According to binary-encounter-Bethe (BEB) theory on G0W0 levels//ωB97X-D3(BJ), gaseous WHCl (name: chlorohydridotungsten) (remark: not checked against measurements) has an electron-impact ionization rate coefficient (Maxwellian electrons, kT = 2 eV) of 6.1e-16 m³/s, an electron-impact ionization rate coefficient (Maxwellian electrons, kT = 3 eV) of 4e-15 m³/s, an electron-impact ionization rate coefficient (Maxwellian electrons, kT = 5 eV) of 2.1e-14 m³/s and an electron-impact ionization rate coefficient (Maxwellian electrons, kT = 10 eV) of 9.2e-14 m³/s.